DFT results

PBE predicts that In3Sc3B2N8 (space group P3m1) has a hole mass (harmonic mean over directions) of 0.478 m_e.
LAK gives tetragonal Hf2 O8 Si1 Ti1 (space group #119) a hole mass (harmonic mean over directions) of 4.645 m_e.
revPBE predicts that orthorhombic zinc germanium dinitride (+3% biaxial strain in (001), no Poisson relaxation) has a hole mass (harmonic mean over directions) of 0.380 m_e.
PBE predicts that tetragonal Ag1 Li5 O2 S1 (space group #123) (-1.5% [100] uniaxial strain) (remark: doubtful) has a hole mass (harmonic mean over directions) of 1.131 m_e.
LDA predicts that tetragonal F4 H4 N1 Sc1 (space group #140) (P = 4 GPa) (remark: doubtful) has a hole mass (harmonic mean over directions) of 1.422 m_e.
PBE predicts that GaAlSb2 (space group Cm) (+1.2% uniaxial strain along [100]) has a hole mass (harmonic mean over directions) of 0.111 m_e.
PBE predicts that Pb5Zr3Ti2O15 (space group R3m) (-1.2% biaxial strain in the (0001) plane) has a hole mass (harmonic mean over directions) of 0.776 m_e, an energy relative to the unstrained cell of 3.642 meV/atom and a mean in-plane stress, positive in tension of -3.202 GPa.
WC predicts that tetragonal Al2 As5 Ga3 (space group #119) has a hole mass (harmonic mean over directions) of 0.114 m_e.